InI, two-dimensional crystal; DFT (PBEsol); ionization potential 4.71 eV
HfSn2Se6, sheet, +1.5% biaxial strain in its plane; PW91; ionization potential 5.97 eV